DFT (r2SCAN) run on layered antiperovskite Li7O2Br3 finished: rms displacement along one axis at 0 K (Li) = 0.095 Å, rms displacement along one axis at 0 K (O) = 0.059 Å, rms displacement along one axis at 0 K (Br) = 0.049 Å
r2SCAN+U run on monoclinic AgFeO2 (silver ferrite) (C2/c) finished: rms displacement along one axis at 0 K (Ag) = 0.043 Å, rms displacement along one axis at 0 K (Fe) = 0.041 Å, rms displacement along one axis at 0 K (O) = 0.054 Å
DFT (r2SCAN) run on orthorhombic BaY2ZnO5 (Pnma) finished: rms displacement along one axis at 0 K (Ba) = 0.037 Å, rms displacement along one axis at 0 K (Y) = 0.034 Å, rms displacement along one axis at 0 K (Zn) = 0.040 Å, rms displacement along one axis at 0 K (O) = 0.058 Å
DFT (r2SCAN) run on cubic NiInCr4S8 (F-43m) finished: rms displacement along one axis at 0 K (Ni) = 0.047 Å, rms displacement along one axis at 0 K (In) = 0.037 Å, rms displacement along one axis at 0 K (Cr) = 0.042 Å, rms displacement along one axis at 0 K (S) = 0.047 Å
DFT (r2SCAN) run on cubic Ti2Rh6B (Fm-3m) finished: rms displacement along one axis at 0 K (Ti) = 0.044 Å, rms displacement along one axis at 0 K (Rh) = 0.033 Å, rms displacement along one axis at 0 K (B) = 0.053 Å
r2SCAN+rVV10 run on orthorhombic CsNdZnTe3 (Cmcm) finished: rms displacement along one axis at 0 K (Cs) = 0.051 Å, rms displacement along one axis at 0 K (Nd) = 0.040 Å, rms displacement along one axis at 0 K (Zn) = 0.053 Å, rms displacement along one axis at 0 K (Te) = 0.042 Å
r2SCAN+U run on triclinic BaFe(SO4)2 (P-1) finished: rms displacement along one axis at 0 K (Ba) = 0.039 Å, rms displacement along one axis at 0 K (Fe) = 0.044 Å, rms displacement along one axis at 0 K (S) = 0.043 Å, rms displacement along one axis at 0 K (O) = 0.064 Å
DFT (r2SCAN) run on orthorhombic CoCr2SeS3 (Imm2) finished: rms displacement along one axis at 0 K (Co) = 0.043 Å, rms displacement along one axis at 0 K (Cr) = 0.041 Å, rms displacement along one axis at 0 K (Se) = 0.039 Å, rms displacement along one axis at 0 K (S) = 0.048 Å